DFT results

Al2CuTi (space group Cmmm, orthorhombic), keeping the TiTaAl2 lattice / DFT-PBEsol / total magnetic moment per atom 0.00 μB/atom
BiO3Ru (space group Pm-3m, cubic) / DFT (r2SCAN) / total magnetic moment per atom 0.23 μB/atom
FePtNi6 (space group Pmm2), -1.5% biaxial strain in the (001) plane, other dimensions held / DFT-PBEsol / total magnetic moment per atom 0.88 μB/atom
FePtSb (space group P-62m, hexagonal) / vdW-DF / total magnetic moment per atom 0.90 μB/atom
CoCuNi (space group Imm2, orthorhombic) / WC / total magnetic moment per atom 0.74 μB/atom
nickel oxide (space group R-3m, rhombohedral), (0001) biaxial strain, ε = +3% / DFT (r2SCAN) / total magnetic moment per atom 0.00 μB/atom
Ba2Fe3LaO9 (space group P-3m1, trigonal), +2% [11-20] uniaxial strain / DFT (LDA) / total magnetic moment per atom 0.63 μB/atom
Cr2N5Ti2Zr (space group R3m, rhombohedral) / DFT (LDA) / total magnetic moment per atom 0.00 μB/atom
CoAg (space group Pm-3m) / DFT (LDA) / total magnetic moment per atom 0.77 μB/atom
Br2CoPd5, nanosheet / DFT-PBEsol / total magnetic moment per atom 0.53 μB/atom
Br2Cl2MgMn (space group C2/m, monoclinic) / r2SCAN0 / total magnetic moment per atom 0.83 μB/atom
MnPd (space group R-3m) / DFT-PBE (remark: not the ground state) / total magnetic moment per atom 2.12 μB/atom
diiron nitride (space group P-31m, trigonal) / DFT-PBE / total magnetic moment per atom 1.04 μB/atom; vs measured: Fe2N (ζ, Pbcn): saturation moment per atom 0.033 μB
Ga2LaMn (space group P4/mmm, tetragonal) / DFT-PBEsol / total magnetic moment per atom 0.78 μB/atom
Ni4O5Zn (space group Immm, orthorhombic), -2.25% biaxial strain in (001), no Poisson relaxation / DFT-PBEsol (remark: doubtful) / total magnetic moment per atom 0.05 μB/atom
LaVO3 (space group Imma), on the lattice of YVO3 / DFT-PBEsol / total magnetic moment per atom 0.36 μB/atom